At the rev-vdW-DF2 level, Au2HfZr3 (P4mm) shows an average DOS within approximately ±0.2 eV of the Fermi level of 0.527 states/eV per atom.